First-principles data

Calculations on a Mg atom occupying a Hf lattice site paired with H in an interstitial position in ferroelectric orthorhombic hafnium oxide (charge state 0, total spin 1/2, approximate point group C1) with PBEsol on HSE06 geometries (remark: this charge is never the stable one; the electron may be partly the host's own) yield a net spin on all the H atoms of 0.00 electrons, a net spin on all the Hf atoms of -0.02 electrons, a net spin on all the Mg atoms of 0.00 electrons and a net spin on all the O atoms of 1.03 electrons.
Calculations on a Ta atom occupying a Hf lattice site paired with H in an interstitial position in ordered Hf₀.₅Zr₀.₅O₂ (Pc) (ferroelectric orthorhombic phase with alternating (001) planes of Hf and Zr, q = -1, S = 1/2, near-C1 symmetry) with DD-PBE0 on HSE06 geometries yield a net spin on all the H atoms of 0.05 electrons, a net spin on all the Hf atoms of 0.04 electrons, a net spin on all the O atoms of 0.22 electrons, a net spin on all the Ta atoms of 0.65 electrons and a net spin on all the Zr atoms of 0.04 electrons.
With PBEsol on HSE06 geometries, we obtain for S on O's site next to interstitial H in α-quartz SiO2 (P3221) (charge 0, spin 1/2, about C1 symmetry) (remark: this charge is never the stable one) a net spin on all the H atoms of 0.68 electrons, a net spin on all the O atoms of 0.13 electrons, a net spin on all the S atoms of 0.17 electrons and a net spin on all the Si atoms of 0.03 electrons.